Computed values

Compound; Space group; System; Theory; Volume [Å³/atom]
WCu4; R-3m; -; HISS; 13.0
Ta3Sn2PbSe6; P-62m; -; PET-MAD-S 1.6 (machine-learned potential); 24.2
SnGe; P63mc; +1% uniaxial strain along [0001]; PBEsol; 28.8
ordered Cd0.6Hg0.4S0.4Te0.6; Imm2; -; LDA; 29.4